When HfO2 in the polar orthorhombic Pca2_1 phase ((101) film at -3% biaxial strain) is calculated with DFT (PBEsol) (remark: not checked against measurements), the mean static permittivity (at fixed strain) is 21.1, the static permittivity normal to the film (at fixed strain) is 22.6, the mean optical permittivity is 5.16, the static permittivity along the long axis a (at fixed strain) is 19.3, the static permittivity along b (at fixed strain) is 21.4 and the static permittivity along the polar axis c (at fixed strain) is 22.5.

We ran ωB97M-V//ωB97X-D3(BJ) on the gas-phase protolysis PtCl2(CO)2 + HI → PtClI(CO)2 + HCl (remark: this method missed its lab check on transition metals' reaction enthalpies) and found that its reaction enthalpy at 298 K is -37.0 kJ/mol, its Gibbs energy of reaction at 100 °C and 1 bar is -37.9 kJ/mol, its Gibbs energy of reaction at 200 °C and 1 bar is -37.9 kJ/mol, its Gibbs energy of reaction at 300 °C and 1 bar is -37.9 kJ/mol and its Gibbs energy of reaction at 400 °C and 1 bar is -37.9 kJ/mol.